Computed values

crystal; symmetry; case; functional; remark; formation energy with Fermi level in mid gap [eV]; most stable charge with Fermi level in mid gap [e]
GaAl3P4; P-43m; interstitial Ar, an ordered alloy, with the pure elements as reservoirs; r2SCAN with HSE06 band edges; "a lower state may be missing; not checked against measurements"; 5.59; 0.00
ordered AlSb0.125As0.875; F-43m, No. 216; Pd_{i}, ordered compound, μ_i set to the pure elements; r2SCAN with HSE06 band edges; "a lower state may be missing; not checked against measurements"; 0.79; 0.00